r2SCAN+rVV10 run on Al(NO3)2F [C2/c, #15] finished: average volume per atom = 11.2 Å³/atom
r²SCAN run on AuInHfO5 [P1, #1] finished: average volume per atom = 13.7 Å³/atom